NaTlRhF6 (space group #102) by DFT-r2SCAN -> distance between the nearest rhodium and fluorine atoms 1.95 Å, distance between the nearest sodium and fluorine atoms 2.32 Å, distance between the nearest thallium and fluorine atoms 2.41 Å